Computed values

Calculations on the neutral point defect V_Ca in ordered Ba0.5Ca0.5TaO3 (space group P4/mmm) (40-site supercell, all Δμ = 0 relative to the elemental phases) with r2SCAN+D3(BJ)+SOC (remark: doubtful) yield a defect formation enthalpy ΔHf of 0.86 eV.
Calculations on a neutral Y vacancy in YHf2Rh3 (space group P4/mmm) (24-atom cell, from the pure elements) with PET-MAD-S 1.6 (machine-learned potential) yield a defect formation enthalpy ΔHf of 2.66 eV.
With SOGGA11, we obtain for the neutral point defect V_Ga (site 4 of 8) in ordered GaP0.25As0.375Sb0.375 (space group Pm) (32-site supercell, all Δμ = 0 relative to the elemental phases) (remark: doubtful: it includes the strain energy of another functional's geometry) a defect formation enthalpy ΔHf of 2.14 eV.
Calculations on the neutral point defect V_Zn (site 1 of 5) in ordered Mg0.25Cd0.125Zn0.625O (space group P3m1) (64-site supercell, all Δμ = 0 relative to the elemental phases) with r2SCAN meta-GGA yield a defect formation enthalpy ΔHf of 6.28 eV.